Simulation summary

When ordered BaPbHf$_{1.5}$Zr$_{0.5}$O$_6$ in P$\bar{4}$m2, no. 115 is calculated with HSE06 (remark: doubtful: the cell and its end members may not have kept one structure), the formation energy referenced to the Fm$\bar{3}$m phases of BaPbHf$_2$O$_6$ and BaPbZr$_2$O$_6$ is -0.029 meV atom⁻¹.